crystal	space group	case	method	mean atomic volume [Å3/atom]
Cs4SiGeS6	Cm	at 8 GPa	r2SCAN	26.3
Ag1 In1 La1 Sr1	P4mm, no. 99	-	optB88-vdW	30.1
Al2 As3 B5 P4	R3m, no. 160	-	r2SCAN	14.9
Mo1 Sc1 V4	F-43m, no. 216	-	PBEsol	14.7